Calculated properties

AgSrO₂ (P4/mmm, tetragonal) | r²SCAN+rVV10 | enthalpy of formation -1.72 eV atom⁻¹
LiWN₂H₃ (P-6m2, hexagonal) | vdW-DF3-opt2 | V/N 9.2 Å^3/atom
Rh₂IrH₂ (I4/mmm, tetragonal) | PBEsol | enthalpy of formation 0.04 eV atom⁻¹
CsClF₄ (I4/mcm, tetragonal) | HSE06 | V/N 22.3 Å^3/atom
NaNb₂S₄ (Pmm2, orthorhombic) | r²SCAN+rVV10 | width of the transparency window above the lowest plasmon 1.01 eV | width of the energy window where the principal components of Re ε differ in sign 0.58 eV | C*ab 7 | color coordinate L* 62 | a* value -2 | yellowness (b*) -7
RbIrPbH₆ (P6₃mc, hexagonal) | r²SCAN | theoretical direct band gap 2.41 eV
potassium tetrathiovanadate(V) (I-43m, cubic) | r²SCAN+rVV10 | calculated density 2.27 g/cm3 | decomposition energy (negative if stable) 54 meV atom⁻¹ | cohesive energy 3.84 eV atom⁻¹
Li3Pb2 (P4/mmm) | r²SCAN | calculated density 6.69 g/cm3 | cohesive energy 2.36 eV atom⁻¹ | density of states at the Fermi level 0.303 per eV per atom